Simulation summary

Compound  Symmetry  Case  Theory  Result
B19′ TiPd  -  -  DFT-HSE06  computed electronic band gap 0.00 eV
ordered In₀.₂Al₀.₈As₀.₆Sb₀.₄  Imm2  (010) surface plane, film thickness 8.4 Å  DFT-r2SCAN  computed smallest valence-to-conduction band gap at the same k-point 1.449 eV